OH-terminated amorphous SiO2 (4.1 OH nm⁻²), surface O atom (bonded to 2 Si, and to Al of the adsorbate; 1.0 Å below the adsorbate-free surface's top heavy atom) beside intact adsorbed AlMe2(OiPr), areal coverage of 0.69 per square nanometer
functional: HSE06 ΔSCF on r²SCAN+rVV10 geometries
remark: its lab check passed, but had no case like this; one small patch, and a learned potential made the glass; the surface is metastable, as it has a lower form; at best metastable, as a reacted form is lower
EB(O 1s) (adsorbate-free surface E_vac = 0, calibrated to one experimental line): 537.68 eV
XPS chemical shift of O 1s from the substrate component: -0.49 eV